First-principles data

With r2SCAN meta-GGA, we obtain for N_O + H near the interface of amorphous HfO2 on amorphous In2O3 (0.6 Å into the a-In2O3 from interface 1) (remark: one site in one model; one charge is only metastable; the glass itself may hold the carrier; the passivant doesn't stay bonded at the defect; includes a wider rearrangement of the stack; the same calculation in HSE06 missed its lab check) a transition level above valence band of amorphous In2O3 (+3/+2) of 1.14 eV.